Simulation summary

crystal & symmetry & method & formation energy [eV per atom] \\
\hline
ordered Bi$_2$Se$_{0.5}$Te$_{2.5}$ & P2/m, No. 10 & r2SCAN+D4 & -0.31 \\